Relaxed structures from a DFT study of a Si dangling bond (backed by three Si, a centre of the Pb family) near the interface of SiO2 on Si0.75Ge0.25(110) strained to Si

They can include metastable forms and reference structures, such as a clean host or a free molecule. Learned potentials proposed many of the starting structures, and made any amorphous part.

A reaction's end (Ge24H7O73SSi128, net moment 1 μB), relaxed in HSE06:
233
Lattice="10.8886 0 0 0 11.5491 0 -0.1192 0.8476 31.2664" pbc="T T T"
Si 1.501 0.323 0.639
Si 1.512 4.103 0.551
Si 7.975 6.084 0.643
Si 7.94 2.171 0.655
Si 2.867 6.046 0.678
Si 1.467 7.907 0.667
Si 2.733 9.885 0.723
Si 2.9 2.209 0.786
Si 8.071 9.944 0.813
Si 6.636 0.227 0.87
Si 6.691 4.143 0.851
Si 6.719 8.039 0.855
Si 0.01 0.308 2.516
Si 9.506 2.209 2.466
Si 0.026 4.127 2.46
Si 9.502 6.028 2.471
Ge 0.022 7.954 2.583
Si 9.549 9.93 2.617
Si 4.031 6.053 2.713
Si 3.996 9.91 2.704
Si 5.349 0.255 2.792
Si 4.051 2.187 2.795
Ge 5.407 4.13 2.82
Ge 5.399 7.998 2.804
Si 1.243 0.273 4.546
Si 8.168 2.198 4.466
Si 1.292 4.167 4.489
Si 8.21 6.047 4.494
Si 6.793 0.295 4.616
Ge 2.616 2.204 4.649
Si 2.675 6.051 4.604
Si 1.308 7.946 4.616
Ge 2.651 9.906 4.643
Ge 8.192 9.908 4.598
Si 6.867 4.133 4.662
Si 6.835 7.947 4.675
Si 10.858 0.245 6.509
Ge 9.476 2.171 6.476
Ge -0.012 4.154 6.491
Si 4.093 6.045 6.498
Si 9.506 6.093 6.459
Si -0.018 7.983 6.548
Si 5.469 0.26 6.554
Ge 4.087 2.21 6.587
Si 5.48 4.147 6.551
Si 5.443 7.973 6.569
Si 4.095 9.901 6.561
Si 9.521 9.891 6.574
Ge 8.132 6.064 8.413
Ge 1.357 0.267 8.467
Si 6.805 0.267 8.476
Si 2.712 2.222 8.524
Si 8.137 2.19 8.461
Si 1.346 4.107 8.473
Si 6.787 4.101 8.481
Ge 2.728 6.051 8.465
Si 1.35 7.999 8.466
Si 6.758 8.009 8.519
Si 2.751 9.874 8.493
Si 8.156 9.899 8.487
Si 9.501 2.187 10.383
Si 0.001 4.083 10.399
Ge 5.43 4.123 10.442
Si 4.091 6.084 10.418
Ge 9.561 6.064 10.381
Si 0.032 8.023 10.416
Si 9.527 9.9 10.399
Si -0.022 11.82 10.433
Ge 5.418 11.815 10.424
Si 4.023 2.201 10.452
Si 5.44 7.986 10.471
Si 4.05 9.862 10.456
Si 8.148 2.192 12.31
Si 1.332 4.096 12.339
Ge 2.689 6.062 12.339
Si 2.695 2.186 12.38
Si 6.803 4.097 12.388
Ge 8.156 6.055 12.366
Si 1.331 8.02 12.38
Si 6.756 7.988 12.423
Si 2.721 9.9 12.398
Ge 8.174 9.894 12.368
Si 1.358 11.804 12.353
Si 6.792 11.833 12.375
Ge 9.534 2.211 14.245
Si 4.09 2.185 14.273
Si 0.026 4.146 14.286
Si 5.446 4.091 14.295
Ge 4.107 6.071 14.323
Si 9.567 6.07 14.278
Si 0.01 7.976 14.326
Si 9.511 9.839 14.344
Ge 0.023 11.767 14.342
Si 5.423 11.817 14.278
Si 5.438 8.035 14.381
Si 4.04 9.916 14.365
Si 1.469 4.084 16.144
Si 2.797 2.153 16.213
Ge 8.169 2.181 16.236
Si 6.793 4.133 16.2
Ge 8.129 6.09 16.168
Si 8.113 9.884 16.223
Si 6.792 11.777 16.172
Si 2.73 6.024 16.262
Si 1.381 11.83 16.308
Ge 1.321 7.969 16.35
Si 6.688 8.013 16.387
Si 2.732 9.912 16.358
Si 4.28 2.161 18.045
Si 0.172 4.195 18.043
Si 9.547 5.981 18.044
Si 9.597 2.353 18.135
Si 5.494 4.142 18.138
Si 9.465 9.99 18.119
Si 5.51 11.738 18.111
Si 4.011 5.955 18.214
Si 10.718 8.013 18.271
Si 0.403 0.724 18.417
Si 5.262 7.923 18.373
Si 3.996 9.968 18.374
H 1.389 1.797 18.765
O 8.612 5.534 19.33
O 8.616 2.786 19.38
O 6.389 4.141 19.53
O 0.987 4.297 19.485
O 8.648 10.27 19.512
O 6.457 11.728 19.462
O 3.098 5.869 19.58
O 3.1 10.266 19.734
O 0.632 11.208 19.656
O 6.077 7.659 19.799
Si 7.956 4.17 19.907
S 3.381 2.055 19.982
Si 1.872 5.266 20.438
Si 7.47 10.911 20.412
H 4.591 1.996 20.574
Si 0.323 7.915 20.563
Si 1.768 10.563 20.626
O 0.964 6.487 20.972
O 1.234 9.127 21.136
H 9.879 8.011 21.189
O 6.741 9.711 21.212
Si 6.139 8.214 21.31
O 8.226 4.175 21.471
O 8.043 11.958 21.497
O 2.38 4.511 21.761
O 1.919 11.48 21.944
O 4.673 8.286 22.008
O 7.004 7.245 22.295
O 4.865 3.986 22.597
O 3.023 2.114 22.766
Si 3.271 3.709 22.812
Si 8.678 4.615 22.934
Si 7.628 0.853 22.994
O 6.531 2.03 22.991
O 9.17 6.164 23.023
Si 1.995 0.952 23.198
O 9.895 3.703 23.446
Si 8.107 7.297 23.499
O 0.594 1.638 23.621
Si 6.023 3.434 23.598
Si 4.472 8.355 23.615
O 8.426 8.889 23.669
O 6.95 11.152 23.725
O 8.925 1.288 23.822
O 7.309 4.398 23.794
O 3.242 9.307 23.991
Si 10.131 2.283 24.186
O 4.121 6.885 24.218
O 2.898 4.128 24.338
O 5.849 8.903 24.274
Si 7.231 9.735 24.406
O 2.558 11.741 24.508
H 0.408 9.041 24.828
O 0.775 9.924 24.852
Si 2.355 10.213 24.995
O 5.312 3.288 25.053
O 7.848 6.871 25.061
Si 3.885 3.833 25.596
O 10.094 2.541 25.79
Si 3.629 6.719 25.758
O 2.027 6.982 25.878
O 7.604 10.003 25.95
O 10.313 7.143 26.138
O 9.062 4.889 26.343
O 4.032 5.265 26.341
Si 8.825 6.485 26.296
H 6.648 0.762 26.497
O 2.861 10.002 26.523
O 3.258 2.713 26.554
O 4.401 7.862 26.583
Si 9.458 3.451 26.965
Si 0.824 7.037 26.952
Si 6.766 10.939 26.988
O 5.312 10.301 27.175
Si 4.09 9.284 27.287
O 8.132 2.813 27.649
O 8.156 7.046 27.65
O 1.391 1.308 27.824
O 0.912 5.757 27.902
O 0.999 8.3 27.926
Si 2.658 2.289 27.977
O 10.485 3.604 28.208
O 7.489 10.913 28.431
O 9.88 12.04 28.568
O 9.68 9.445 28.731
O 2.174 3.626 28.754
Si 0.799 4.467 28.839
O 3.885 8.896 28.847
O 3.761 1.503 28.862
O 7.394 4.967 28.943
Si 7.463 3.372 29.015
Si 7.441 6.563 29.008
Si 0.549 12.125 28.986
O 5.941 2.862 29.104
O 5.937 7.156 29.095
Si 0.35 9.191 29.084
O 1.114 10.616 29.149
Si 8.932 10.833 29.098
Si 4.813 2.082 29.939
Si 4.781 7.997 29.857
O 8.316 2.931 30.331
O 8.328 6.99 30.308
O 0.668 1.325 30.417
O 0.551 4.873 30.384
O 0.469 8.533 30.551
O 3.789 6.996 30.657
O 8.836 10.923 30.7
O 5.529 0.924 30.805
O 4.003 3.061 30.936
O 5.524 9.003 30.875
H 3.562 10.751 30.853
H 5.598 5.033 31.001
